Calculated properties

Y5NiSe4 (space group I4/m) by SOGGA (remark: doubtful: it includes the strain energy of another functional's geometry) → ΔEf -1.5 eV atom⁻¹